Calculated properties

Compound, Space group, Theory, Remark, Result
monoclinic Y6C2PS3, "C2/m, No. 12", HSE, doubtful: it includes the strain energy of another functional's geometry, formation energy -1.70 eV per atom
monoclinic La8Ni6CO15, "C2/m, No. 12", PBEsol+DMFT, -, largest lasting moment of a d shell in the paramagnet 0.686 μB; largest instantaneous moment of a d shell 1.217 μB